Computed values

Crystal  Space group  Theory  Mean Bader basin volume (Ca) [Å³]  Mean Bader basin volume (Ni) [Å³]  Mean Bader basin volume (Ga) [Å³]
Ca₃Ni₄Ga₂  C2/m, no. 12  r²SCAN  14.6  20.0  21.2